{"compound": "bare Si(111), with adatoms and rest atoms (2×2)", "system": "one impact of a neutral 25 eV Ar atom, straight down the normal, aimed 1.28 Å off the Si atom sitting 1.3 Å below the top and 1.35 Å off the Si atom sitting 1.8 Å below the top, slab at 0 K", "method": "PBEsol on r2SCAN geometries", "remark": "not checked against measurements; not converged with the k-mesh; one trajectory, not a mean", "net energy change of the relaxed slab plus any departed species at rest, relative to the pristine slab and the free projectile [eV]": 4.32}